Computed values

SCAN+rVV10 run on monoclinic Ca3Ga2P4 (C2/c) (remark: doubtful: it includes the strain energy of another functional's geometry) finished: formation energy per atom = -1.01 eV/atom
r2SCAN meta-GGA run on cubic CuInSn (F-43m) finished: formation energy per atom = -0.01 eV/atom
MS0 run on tetragonal ZnAs2 (P4_32_12) (remark: doubtful: it includes the strain energy of another functional's geometry) finished: formation energy per atom = -0.16 eV/atom; vs experimental value: ZnAs2 (P21/c): formation enthalpy = -7.6 kcal/mol (298 K)
rVV10 run on monoclinic TaWS3Se (Pm), freestanding sheet, thickness 1 layer finished: formation energy per atom = -0.82 eV/atom
PET-OMat-S (machine-learned potential) run on tetragonal BaIr8P4 (I4/m) finished: formation energy per atom = -0.50 eV/atom
HSE06 hybrid DFT run on Mg2Zn4Se4TeS (Cm) finished: formation energy per atom = -0.99 eV/atom
PET-OMAD-S (machine-learned potential) run on tetragonal CaIrPtSi2 (P4/nmm) finished: formation energy per atom = -0.99 eV/atom
RPA@r2SCAN run on monoclinic Al4BN4P (Cm) finished: formation energy per atom = -0.96 eV/atom
r2SCAN meta-GGA run on tetragonal Cr2Co5NiS8 (I-4m2) finished: formation energy per atom = -0.46 eV/atom
HSE06 hybrid DFT run on monoclinic TiWO3 (C2/m) (remark: doubtful: it includes the strain energy of another functional's geometry) finished: formation energy per atom = -2.14 eV/atom
LAK run on ZrTi3Si4O16 (C2) (remark: doubtful: it includes the strain energy of another functional's geometry) finished: formation energy per atom = -3.12 eV/atom
AM05 run on tetragonal ordered Hg0.75Zn0.25Se (I-42m) finished: formation energy per atom = -0.36 eV/atom
r2SCAN meta-GGA run on orthorhombic HfSc2PdCu2Zn3 (Amm2) (remark: doubtful: it includes the strain energy of another functional's geometry) finished: formation energy per atom = -0.40 eV/atom
DFT (PBEsol) run on Sc5SiTe5 (C2/m) finished: formation energy per atom = -1.16 eV/atom
r2SCAN+SOC run on tetragonal Rh3In (I4/mmm) finished: formation energy per atom = -0.21 eV/atom
r2SCAN meta-GGA run on orthorhombic TiPdAu2 (Pmmn) finished: formation energy per atom = -0.49 eV/atom